The Al_Zr defect in ordered Hf0.5Zr0.5O2 (space group Pc, monoclinic) (total magnetic moment 1 μB for q = 0 and 0 μB for q = -1) was studied in HISS (remark: the same atoms are lower as another defect; such values missed their lab check), where its emission width at 0 K (electron capture at charge 0) equals 0.59 eV.

Within DD-r2SCAN, interstitial P in zinc-blende GaP (space group F-43m) (net spin 0 μB at charge +1 and 1 μB at charge 0, in a metastable form at charge +1) (remark: such values missed their lab check) is found to have an emission width at 0 K (electron capture at charge +1) of 0.11 eV and an emission width at 0 K (hole capture at charge 0) of 0.13 eV.

Within HISS, Al on N's site in wurtzite AlN (space group P63mc) (net spin 3 μB at charge +1 and 2 μB at charge 0) (remark: such values missed their lab check) is found to have an emission width at 0 K (hole capture at charge 0) of 0.50 eV.

A S_Si-F_i pair in diamond cubic elemental silicon (total magnetic moment 0 μB for q = +1 and 1 μB for q = 0) was studied in DFT-r2SCAN (remark: it has rearranged away from the named sites; depends on the cell's size; such values missed their lab check), where its emission width at 0 K (hole capture at charge 0) equals 0.05 eV.